DFT results

formula  space group  functional  undoped conductivity over relaxation time (600 K) [×10¹⁸ per Ω m s]  undoped conductivity over relaxation time (900 K) [×10¹⁸ per Ω m s]
Ca2MgSb2  Cmc21  HSE06 + spin-orbit coupling  0.00080  0.023